Calculated properties

- amorphous hydrogenated silicon-rich nitride (SiN:H) with 13 atomic percent hydrogen (simulation cell Si52N56H16), reaction Si-Si + HCl → Si-Cl + H-Si of one molecule with one Si-Si bond, at one 2.43 Å bond picked for a low transition state, with the attacked Si bonded to 1 H, 2 N and 1 Si, and the leaving Si to 3 N and 1 Si at angles of 91°, 98° and 145° to the bond, with the molecule beside it, before it reacts: r2SCAN+rVV10 (remark: the glass is a bond-switching model) distance d between the Si at the site of attack and the leaving Si 2.43 Å, Si···Cl separation of the attacked centre and the guest molecule's Cl 3.75 Å, r(Cl_mol···H_transferred) 1.33 Å, interatomic distance between the departing Si and the migrating H 4.84 Å